DFT results

| compound | space group | functional | result |
|---|---|---|---|
| monoclinic Ba$_4$AsTe$_2$Cl | P2/m, No. 10 | r2SCAN+rVV10 shifted to the HSE06 gap | refractive index at 589 nm (at 51° from a) 2.57; refractive index at 589 nm (along b) 2.58; refractive index at 589 nm (at 32° from c) 2.80 |
| rhombohedral NiPt$_2$In$_4$ | R-3m, No. 166 | r²SCAN | field gradient Vzz (Ni) -5.08 ×10²¹ V/m²; field gradient's asymmetry (Ni) 0.00; quadrupole coupling size (Ni) 19.9 MHz; highest NQR line (Ni) 9.95 MHz |
| orthorhombic GdPdGe | Pmmn, No. 59 | r²SCAN | magnetic moment 0.00 μB per atom |
| cubic MgTiPtCu | F-43m, No. 216 | r²SCAN | reflectance (450 nm) 35 %; reflectance (550 nm) 58 %; reflectance (633 nm) 55 %; reflectance (650 nm) 56 % |
| orthorhombic Sr$_2$BiZnO$_5$ | Cmc2$_1$, No. 36 | r²SCAN | electrons per atom (filled shells, O 2p) 5.2; band centre from the Fermi level (filled shells, O 2p) -3.00 eV |
| tetragonal YCo$_4$Sn$_4$Ge$_2$ | I-42m, No. 121 | r²SCAN | mean spins with what they induce (Co) 0.34 μB |
| trigonal BaCePt$_2$As$_2$ | P-3m1, No. 164 | r²SCAN | wavelength (dip in reflectance) 420 nm; reflectance (dip in reflectance) 32 % |
| monoclinic SrMgBe$_2$F$_8$ | C2/m, No. 12 | r²SCAN | electron mass (along b) 0.57 m_e; electron mass (at 8° from the normal to the bc plane) 0.61 m_e; electron mass (at 8° from c) 0.70 m_e |